We ran r²SCAN+rVV10//rev-vdW-DF2 on chd* → cyclo[CH2CHCHCHCHCH]* + H* over molybdenum (110) precovered with 2.9 (CH3)3CN adsorbates per nm² (1.75 nm² cell, chd: 1,3-cyclohexadiene) (remark: the same calculation in rev-vdW-DF2 missed its lab check on clean surfaces' barriers; any barrier to entering the layer is left out) and found that its energy of the transition state relative to the gas-phase reactant is -1.45 eV.

When the surface reaction HCHO* → HCO* + H* on the (0001) face of ruthenium at an initial methylcyclopentadienyl (MeCp) coverage of 1.9 nm⁻² (1.59 nm² cell) is calculated with RPBE//rev-vdW-DF2 (remark: any barrier to entering the layer is left out), the energy of the transition state relative to the gas-phase reactant is -0.47 eV.

When the reaction Rh(C2H4)2(acac)* → Rh(C2H4)2* + acac* on Rh(211) precovered with 5.6 Al per nm² (1.78 nm² cell, acac: acetylacetonate) is calculated with rev-vdW-DF2 (remark: this method missed its lab check on clean surfaces' barriers), the energy of the transition state relative to the gas-phase reactant is -2.60 eV.

When HCOOH* dissociation into COOH* + H* on the Ir(111) surface at an acac coverage of 3.1 nm⁻² (1.61 nm² cell, acac: acetylacetonate) is calculated with optB88-vdW//rev-vdW-DF2 (remark: the same calculation in rev-vdW-DF2 missed its lab check on clean surfaces' barriers; the layer has a lower arrangement that the search missed; counts from the reactant's rearranged layer; the top may be too high, as its layer is in a higher form than the reactant's; the search may have missed a lower arrangement of the layer; any barrier to entering the layer is left out), the energy of the transition state relative to the gas-phase reactant is 0.18 eV.

When the reaction SiH3CH3* → CH3* + SiH3* on Si-terminated C54-TiSi2(111) precovered with 17.6 Ti per nm² (1.36 nm² cell) is calculated with r²SCAN+rVV10//rev-vdW-DF2 (remark: the same calculation in rev-vdW-DF2 missed its lab check on clean surfaces' barriers; the barrier may be far too high, as the path may not begin at the reactant's lowest pose; the program warned about an electronic state; the path may rise further; only an estimate, as no saddle converged; further bonds break past the saddle), the energy of the transition state relative to the gas-phase reactant is -0.54 eV.